Computed values

Q: What does RPBE on rescaled r2SCAN geometries give for an added oxygen atom in amorphous Pd80Si20 (in one cell, at the most stable site, with nearby atoms Si 1.65, Pd 2.22, Pd 2.23, Pd 2.33 Å away, without zero-point energy) (remark: not checked against measurements; a learned potential made the glass)?
A: The solution energy at the most stable site (per atom, from triplet O2 gas) is -0.40 eV.